Q: What does r2SCAN+rVV10 give for TlBa5I4 (thallium barium iodide) (I4/m)?
A: The (ρλ)_max (worst transport axis) is 74.0 ×10⁻¹⁶ Ω m².

Q: What does r2SCAN give for Sr2Rh2Si (strontium rhodium silicide) (C2/c)?
A: The (ρλ)_max (worst transport axis) is 60.0 ×10⁻¹⁶ Ω m².

Task: estimate the r2SCAN result for Sr2LaGa4 intermetallic (Immm).
Answer: (ρλ)_max (worst transport axis) 113 ×10⁻¹⁶ Ω m²

Task: estimate the r2SCAN result for MnCo2Pt8 intermetallic (C2/m).
Answer: (ρλ)_max (worst transport axis) 17.3 ×10⁻¹⁶ Ω m² and degree of spin polarization of the current 37 %

Q: What does r2SCAN give for Sc2Rh3Pt3 (Pmmm)?
A: The (ρλ)_max (worst transport axis) is 9.35 ×10⁻¹⁶ Ω m².

Task: estimate the r2SCAN result for Ni15ZnSi4 (P4/mmm).
Answer: (ρλ)_max (worst transport axis) 43.2 ×10⁻¹⁶ Ω m² and degree of spin polarization of the current 20 %

Task: estimate the r2SCAN result for ZrIrGe2 (zirconium iridium germanide) (Immm).
Answer: (ρλ)_max (worst transport axis) 32.8 ×10⁻¹⁶ Ω m²

Q: What does r2SCAN+rVV10 give for Sn3SbSe2 (Pnma)?
A: The (ρλ)_max (worst transport axis) is 39.4 ×10⁻¹⁶ Ω m².

Q: What does r2SCAN give for InIrO4 (indium iridium oxide) (P2/c)?
A: The (ρλ)_max (worst transport axis) is 348 ×10⁻¹⁶ Ω m².

Q: What does r2SCAN give for Ni6SiB2 (Immm)?
A: The (ρλ)_max (worst transport axis) is 15.8 ×10⁻¹⁶ Ω m².

Task: estimate the r2SCAN result for Pd2Al intermetallic (Pnma).
Answer: (ρλ)_max (worst transport axis) 19.4 ×10⁻¹⁶ Ω m²

Task: estimate the r2SCAN result for LaMgNiIn3 intermetallic (Pmma).
Answer: (ρλ)_max (worst transport axis) 39.7 ×10⁻¹⁶ Ω m²

Q: What does r2SCAN give for Ti5P3 (titanium phosphide) (P63/mcm)?
A: The (ρλ)_max (worst transport axis) is 24.0 ×10⁻¹⁶ Ω m² and the degree of spin polarization of the current is -19 %.

Task: estimate the r2SCAN result for Zr8C3N3S2 (P-3m1).
Answer: (ρλ)_max (worst transport axis) 42.0 ×10⁻¹⁶ Ω m²

Task: estimate the r2SCAN result for Sr2AuGa4Ge3 (strontium gold gallium germanide) (P-4m2).
Answer: (ρλ)_max (worst transport axis) 90.2 ×10⁻¹⁶ Ω m²

Task: estimate the r2SCAN result for LaRh2Cu2B (Cmm2).
Answer: (ρλ)_max (worst transport axis) 31.0 ×10⁻¹⁶ Ω m²